{"compound": "a-InGaZnO₄ (low density, 5.24 g/cc)", "system": "Ga atom (bonded to 4 O; 3.24 Å from the defect) at interstitial H (charge +1; as a hydroxyl; nearest metals Ga at 2.4 Å, Zn at 2.5 Å, In at 2.9 Å, Zn at 2.9 Å and Zn at 3.0 Å)", "method": "LAK on r2SCAN geometries", "remark": "such values missed their lab check; a learned potential made the glass; includes a lasting rearrangement of the glass", "gallium-71 quadrupolar coupling C_Q [MHz]": 13.2}